formula  system  theory  remark  oxygen-17 quadrupolar coupling C_Q [MHz]
low-density amorphous InGaZnO4 (5.53 g/cm³)  O atom (bonded to 2 In and 1 Ga; 3.34 Å from the defect) at an O vacancy (charge 0; the missing O was bonded to 1 In and 2 Ga; nearest metals Ga at 1.6 Å, In at 1.7 Å, Ga at 2.5 Å, Zn at 3.0 Å and Ga at 3.5 Å)  LAK on r2SCAN geometries  such values missed their lab check; a learned potential made the glass  4.25